DFT results

Formula  Symmetry  Case  Method  Remark  Result  expt.
WO3  Cmcm  -  HSE06@PBE  -  calculated electronic band gap 3.0 eV  WO3 (P21/c): band gap = 2.8 eV (n-type)
Sc3BiO6  R3  -  MACE-MPA-0 (machine-learned potential)  without LO-TO splitting  highest Γ-point phonon frequency 606 cm-1  -
hexagonal diamond silicon  -  +1% equibiaxial strain in (10-10), other strain components zero  GGA-PBE  -  directional harmonic mean hole mass ⟨1/mh*⟩⁻¹ 0.256 m_0; E(ε) − E(0) 2.806 meV atom⁻¹; half-trace of the in-plane stress tensor (compression negative) 2.166 GPa  unstrained Si (phase not stated): hole mass = 0.16 m_e (smallest effective mass)
SbCl3  R-3  -  HSE06@PBE  -  calculated minimum vertical band gap 4.368 eV  -